First-principles data

Within r2SCAN meta-GGA, a Ga atom (with a share of the trapped electrons; neighbours O at 1.89, 1.93 and 1.96 Å; H at 2.13 Å; nearest metal Ga at 2.51 Å; 1.59 Å from the defect) at an O vacancy holding one H (charge -1; as H on metal; the missing O was bonded to 3 Ga; nearest metals Ga at 1.6 Å, Ga at 2.1 Å, Ga at 2.2 Å, Zn at 3.2 Å and Ga at 3.6 Å) in a-GaZnO (Ga:Zn = 5:1) (remark: such values missed their lab check; a learned potential made the glass; metals trap two of the electrons) is found to have a quadrupole coupling C_Q of ⁷¹Ga of -20.6 MHz and a field-gradient asymmetry η of 0.71.

A Ga atom (bonded to 4 O; 4.00 Å from the defect) at interstitial H (charge +1; as a hydroxyl; nearest metals Ga at 2.4 Å, Ga at 2.5 Å, Ga at 3.0 Å, Ga at 3.1 Å and Ga at 3.2 Å) in a-Ga$_{2}$O$_{3}$ was studied in LAK on r2SCAN geometries (remark: such values missed their lab check; a learned potential made the glass), where its quadrupole coupling C_Q of ⁷¹Ga equals 17.8 MHz.

A Ga atom (bonded to 4 O; 3.16 Å from the defect) at an O vacancy holding one H (charge +1; as H on metal; the missing O was bonded to 2 Ga and 1 Zn; nearest metals Ga at 1.5 Å, Ga at 2.1 Å, Zn at 2.3 Å, Ga at 3.3 Å and Ga at 3.4 Å) in amorphous Ga-Zn oxide (Ga:Zn = 1:1) was studied in LAK on r2SCAN geometries (remark: such values missed their lab check; a learned potential made the glass), where its quadrupole coupling C_Q of ⁷¹Ga equals 16.5 MHz.

Within r2SCAN meta-GGA, a Ga atom (bonded to 5 O at 1.94 to 2.03 Å) in a-InGaO (In:Ga = 1:1) (undefected host, quenched structure no. 8) (remark: such values missed their lab check; a learned potential made the glass) is found to have a quadrupole coupling C_Q of ⁷¹Ga of 20.3 MHz and a field-gradient asymmetry η of 0.18.

Within r2SCAN meta-GGA, a Ga atom (bonded to 4 O; 3.31 Å from the defect) at an O vacancy (charge +2; the missing O was bonded to 3 Ga; nearest metals Ga at 1.6 Å, Ga at 2.3 Å, Ga at 3.0 Å, Ga at 3.2 Å and Ga at 3.3 Å) in amorphous phase of In-Ga-Zn-O with 1:4:1 cation stoichiometry (remark: such values missed their lab check; a learned potential made the glass; includes a lasting rearrangement of the glass) is found to have a quadrupole coupling C_Q of ⁷¹Ga of 24.2 MHz and a field-gradient asymmetry η of 0.25.

Within LAK on r2SCAN geometries, a Ga atom (neighbours O at 1.85, 1.86 and 1.93 Å; H at 1.58 Å; nearest metal In at 3.05 Å; 1.58 Å from the defect) at an O vacancy holding one H (charge +1; as H on metal; the missing O was bonded to 2 In and 1 Ga; nearest metals Ga at 1.8 Å, In at 2.5 Å, In at 2.5 Å, Zn at 3.2 Å and In at 3.6 Å) in amorphous phase of In-Ga-Zn-O with 5:1:6 cation stoichiometry (remark: such values missed their lab check; a learned potential made the glass) is found to have a quadrupole coupling C_Q of ⁷¹Ga of -20.2 MHz and a field-gradient asymmetry η of 0.79.

A Ga atom (bonded to 5 O; 3.84 Å from the defect) at an O vacancy with one H 2.8 Å away (charge -1; as H on metal; the missing O was bonded to 3 Ga; the metals nearest to the vacant site are Ga at 1.5 Å, Ga at 1.7 Å, Ga at 2.2 Å, Ga at 3.2 Å and Ga at 3.3 Å) in a-InGaO (In:Ga = 1:5) was studied in r2SCAN meta-GGA (remark: such values missed their lab check; a learned potential made the glass; metals trap two of the electrons, and in HSE06 such forms are almost never as stable as charge +1), where its quadrupole coupling C_Q of ⁷¹Ga equals 14.6 MHz and its field-gradient asymmetry η equals 0.41.

A Ga atom (bonded to 4 O at 1.84 to 1.88 Å) in a-InGaO (In:Ga = 1:2) (undefected host, quenched structure no. 5) was studied in r2SCAN meta-GGA (remark: such values missed their lab check; a learned potential made the glass; the sign means little, as η is near 1), where its quadrupole coupling C_Q of ⁷¹Ga equals 14.0 MHz and its field-gradient asymmetry η equals 0.99.

A Ga atom (bonded to 4 O at 1.81 to 1.88 Å) in amorphous In-Ga-Zn oxide (In:Ga:Zn = 1:1:2) (defect-free, quenched sample 7) was studied in HSE06 on r2SCAN geometries (remark: such values missed their lab check; a learned potential made the glass), where its quadrupole coupling C_Q of ⁷¹Ga equals -8.1 MHz.

Within HSE06 on r2SCAN geometries, a Ga atom (bonded to 5 O; 2.96 Å from the defect) at interstitial H (charge +1; as a hydroxyl; nearest metals Ga at 2.3 Å, Zn at 2.5 Å, In at 2.6 Å, Ga at 3.0 Å and In at 3.2 Å) in amorphous phase of In-Ga-Zn-O with 2:3:1 cation stoichiometry (remark: such values missed their lab check; a learned potential made the glass) is found to have a quadrupole coupling C_Q of ⁷¹Ga of 32.5 MHz.

A Ga atom (with a share of the trapped electrons; neighbours O at 1.89, 1.89 and 1.94 Å; nearest metal In at 2.81 Å; 1.58 Å from the defect) at an O vacancy with one H 2.5 Å away (charge -1; as H on metal; the missing O was bonded to 3 In and 1 Ga; the metals nearest to the vacant site are Ga at 1.6 Å, In at 2.1 Å, In at 2.2 Å, In at 2.4 Å and In at 3.6 Å) in amorphous phase of In-Ga-Zn-O with 10:1:1 cation stoichiometry was studied in LAK on r2SCAN geometries (remark: such values missed their lab check; a learned potential made the glass; the structure isn't a minimum in HSE06; metals trap two of the electrons, and in HSE06 such forms are almost never as stable as charge +1; the sign means little, as η is near 1), where its quadrupole coupling C_Q of ⁷¹Ga equals -18.2 MHz and its field-gradient asymmetry η equals 0.84.

A Ga atom (bonded to 4 O at 1.79 to 1.99 Å) in a-GaZnO (Ga:Zn = 2:1) (undefected host, quenched structure no. 4) was studied in r2SCAN meta-GGA (remark: such values missed their lab check; a learned potential made the glass), where its quadrupole coupling C_Q of ⁷¹Ga equals -31.1 MHz and its field-gradient asymmetry η equals 0.81.

A Ga atom (bonded to 6 O; to 5 O without the defect; 2.44 Å from the defect) at interstitial H (charge -1; as a hydroxyl; nearest metals Ga at 2.4 Å, Ga at 2.6 Å, Zn at 2.6 Å, Zn at 2.8 Å and Zn at 3.0 Å) in a-GaZnO (Ga:Zn = 1:2) was studied in r2SCAN meta-GGA (remark: such values missed their lab check; a learned potential made the glass; metals trap two of the electrons, and in HSE06 such forms are almost never as stable as charge +1; the sign means little, as η is near 1), where its quadrupole coupling C_Q of ⁷¹Ga equals -15.1 MHz and its field-gradient asymmetry η equals 0.90.

A Ga atom (bonded to 4 O; 3.54 Å from the defect) at an O vacancy with one H 2.5 Å away (charge -1; as H on metal; the missing O was bonded to 2 In, 1 Ga and 1 Zn; the metals nearest to the vacant site are In at 1.8 Å, In at 1.9 Å, Ga at 2.3 Å, Zn at 2.5 Å and Zn at 3.7 Å) in amorphous phase of In-Ga-Zn-O with 1:3:2 cation stoichiometry was studied in r2SCAN meta-GGA (remark: such values missed their lab check; a learned potential made the glass; metals trap two of the electrons, and in HSE06 such forms are almost never as stable as charge +1), where its quadrupole coupling C_Q of ⁷¹Ga equals -8.8 MHz and its field-gradient asymmetry η equals 0.80.

A Ga atom (bonded to 4 O; 3.06 Å from the defect) at an O vacancy holding one H (charge -1; as H on metal; the missing O was bonded to 2 In, 1 Ga and 1 Zn; nearest metals In at 1.8 Å, In at 2.2 Å, Ga at 2.4 Å, Zn at 2.8 Å and Zn at 3.4 Å) in amorphous In-Ga-Zn oxide (In:Ga:Zn = 2:1:3) was studied in r2SCAN meta-GGA (remark: such values missed their lab check; a learned potential made the glass; it may ionize in a larger cell; metals trap two of the electrons, and in HSE06 such forms are almost never as stable as charge +1; includes a lasting rearrangement of the glass), where its quadrupole coupling C_Q of ⁷¹Ga equals -8.9 MHz and its field-gradient asymmetry η equals 0.53.

A Ga atom (bonded to 4 O; 3.53 Å from the defect) at interstitial H (charge +1; as a hydroxyl; nearest metals Ga at 2.2 Å, In at 2.6 Å, In at 2.6 Å, In at 2.7 Å and In at 2.7 Å) in a-InGaO (In:Ga = 3:1) was studied in r2SCAN meta-GGA (remark: such values missed their lab check; a learned potential made the glass; the sign means little, as η is near 1), where its quadrupole coupling C_Q of ⁷¹Ga equals -8.9 MHz and its field-gradient asymmetry η equals 0.93.